Simulation summary

| formula | symmetry | method | mean density of states in a window of roughly ±0.2 eV centred on EF [states/eV per atom] | mean carrier speed at the Fermi energy [10⁵ m/s] | direction-averaged Drude plasma frequency [eV] | ħω_p,ab [eV] | c-axis Drude plasma frequency [eV] | ρ × λ (directional average) [10⁻¹⁶ Ω m²] |
|---|---|---|---|---|---|---|---|---|
| MoNbAl₂ | No. 123 | DFT (PBEsol) | 0.664 | 5.208 | 6.713 | 6.836 | 6.461 | 7.645 |